DFT results

Task: estimate the PET-MAD-S 1.6 (machine-learned potential) result for monoclinic Sr2Ga2Ge [C2/m, monoclinic].
Answer: G_VRH 30.20 GPa, Young's modulus (Voigt–Reuss–Hill average) 72.61 GPa, polycrystalline Poisson's ratio ν (Hill average) 0.202, longitudinal wave speed cL in a polycrystal 4.124 km/s, polycrystalline transverse sound velocity 2.520 km/s and θD from elastic constants 276.0 K